aniline adsorbed on β-Si3N4(0001) with 6.0 NH2 and 6.0 NH per nm², associative (non-dissociative) adsorption at 0.67 nm⁻² by RPA@PBEsol//r2SCAN+rVV10 (remark: not checked against measurements) → Ead (negative values indicate attraction to the surface) -0.49 eV